{"formula": "trigonal Mo2Nb2S5Se3", "sg": "P3m1", "case": "+1.6% biaxial strain in the (0001) plane", "xc": "r²SCAN+D3(BJ)", "(0001) out-of-plane strain [%]": -0.511}
{"formula": "LaYAl2O6", "sg": "R32", "case": "-0.5% biaxial strain in the (0001) plane", "xc": "DFT (PBE)", "(0001) out-of-plane strain [%]": 0.240}